DFT results

[HSE06] Zn₂Si (space group Fm3̄m), -2% biaxial strain in the (001) plane: computed bandgap energy = 0.00 eV
[r²SCAN] Rb₂Cd₂H₄ClF (space group I4/mmm): ρ = 4.232 g cm⁻³, avg. NN distance r_NN = 2.355 Å, lattice constant a = 5.885 Å, cell length c = 10.29 Å, mean Cd-site bond distance (CN = 5) = 2.154 Å